{"formula": "HgHfPd", "sg": "P4/nmm", "case": "on the lattice of MgHfPd", "xc": "SevenNet-l3i5 (machine-learned potential)", "lowest optical phonon at the zone centre (negative if imaginary) [cm⁻¹]": 51.64}
{"formula": "LaRu₂GeAs", "sg": "I4mm", "xc": "HISS", "lowest optical phonon at the zone centre (negative if imaginary) [cm⁻¹]": 118.2}
{"formula": "ScGaAl₂N₄", "sg": "Pm", "xc": "PBEsol", "lowest optical phonon at the zone centre (negative if imaginary) [cm⁻¹]": 159.8, "mean electronic relative permittivity": 5.567, "long-wavelength refractive index (mean over directions)": 2.359}
{"formula": "Ta₃Ru₄Cu", "sg": "Pmmm", "case": "+1.5% uniaxial strain along [001]", "xc": "PBEsol", "lowest optical phonon at the zone centre (negative if imaginary) [cm⁻¹]": 75.46}